[r²SCAN+rVV10] one NH3 molecule on free-standing monolayer h-BN with a 13-atom hole (the three rings about one B) whose 9 rim atoms each carry one H (remark: r2SCAN+rVV10 missed its lab check on the few such cases measured): adsorption energy (in its physisorption well, negative if bound) = -0.320 eV, barrier to pass through the sheet from its physisorption well = 0.037 eV
[rev-vdW-DF2//r²SCAN+rVV10] clean GaP(110) slab, reaction GaCl(g) → GaCl* (adsorption of a growth species), simulation cell of area 1.25 nm² (remark: not checked against measurements): adsorption energy (negative if bound) = -1.30 eV
[rev-vdW-DF2] atomic Cl on the TiN(100) surface, 1.4 Cl atoms per nm², energetically preferred site (remark: this method missed its lab check on pure metals): adsorption energy (Cl taken from gaseous HCl minus ½ H2, negative if exothermic) = -1.57 eV
[r²SCAN+rVV10] one H2 molecule on free-standing graphene with a divacancy rebuilt as three pentagons and three heptagons (remark: r2SCAN+rVV10 missed its lab check on the few such cases measured; the molecule can also react with the sheet): adsorption energy (in its physisorption well, negative if bound) = -0.048 eV
[BEEF-vdW on rescaled rev-vdW-DF2 geometries] atomic F on the N-terminated ε-TaN(10-11) surface, 1.2 F atoms/nm², most stable site (remark: the same calculation in rev-vdW-DF2 missed its lab check on pure metals): adsorption energy (F taken from gaseous HF minus ½ H2, negative if exothermic) = -2.45 eV
[r²SCAN+rVV10 on rescaled rev-vdW-DF2 geometries] chemisorbed O on ferromagnetic Ni(100), 1.8 O atoms per nm², energetically preferred site (remark: the same calculation in rev-vdW-DF2 missed its lab check on pure metals): adsorption energy (O taken from gaseous H2O minus H2, negative if exothermic) = -0.62 eV
[ωB97M-V//r²SCAN+rVV10] adsorbate-free AlSb(110), reaction InCH3(g) → InCH3* (adsorption of a growth species), surface supercell of 1.61 nm² (remark: not checked against measurements): adsorption energy (negative if bound) = -1.70 eV
[r²SCAN+rVV10 on rescaled rev-vdW-DF2 geometries] Si adatom on Cu(110), 1.8 Si atoms per nm², energetically preferred site (remark: the same calculation in rev-vdW-DF2 missed its lab check on pure metals): adsorption energy (Si taken from solid Si, negative if exothermic) = -0.39 eV